Task: estimate the HSE06 on r2SCAN geometries result for an H atom (neighbours Ga at 1.53 Å (which has 3 O), Ga at 1.89 Å (4 O); nearest O at 2.31 and 2.39 Å) at interstitial H (charge -1; as H on metal; nearest metals Ga at 1.5 Å, Ga at 1.9 Å, Ga at 2.8 Å, In at 3.0 Å and Ga at 3.1 Å) in amorphous In-Ga-O with In:Ga = 1:2 (remark: such values missed their lab check, which had only other elements; a learned potential made the glass; usually not the lowest form at this charge).
Answer: ²H NMR quadrupolar coupling parameter C_Q 0.096 MHz and quadrupolar asymmetry 0.23

Q: What does r2SCAN+rVV10 give for the reaction Se-Se + CH3OH → Se-OCH3 + H-Se of one molecule with one Se-Se bond in GeSe2 (amorphous) (at one 2.35 Å bond picked as typical, with the attacked Se bonded to 1 Se and 1 Ge, and the leaving Se to 1 Se and 1 Ge at an angle of 100° to the bond, before the molecule comes) (remark: a learned potential made the glass)?
A: The net Bader charge of the selenium atom under attack is -0.22 e and the Bader charge on the leaving Se atom is -0.22 e.

Task: estimate the r2SCAN+rVV10 result for Si_Se point defect in a free-standing Cairo-pentagonal PdSe2 monolayer (remark: such values missed their lab check).
Answer: (0/-) level relative to the valence band maximum 1.73 eV, (0/-) level's depth below the conduction band minimum -0.12 eV and position of the 0/-1 defect transition level relative to E_vac -3.89 eV

Task: estimate the ωB97M-V//ωB97X-D3(BJ) result for the gas-phase dissociative ionization e⁻ + Cr(CO)4(SMe2) → Cr(CO)4 + Me2S⁺ + 2 e⁻ (remark: not checked against measurements).
Answer: reaction threshold energy from thermochemistry at 0 K 9.97 eV